| Crystal | Symmetry | Functional | Net moment [μB per atom] |
|---|---|---|---|
| MgZr6O12 | R-3 | r2SCAN | 0.10 |
| Y4C | P-3m1 | r2SCAN | 0.32 |
| AcNb6Cl18 | R-3 | r²SCAN+rVV10 | 0.04 |
| Rb2AgCu2Cl6 | C2/m | r²SCAN+rVV10 | 0.00 |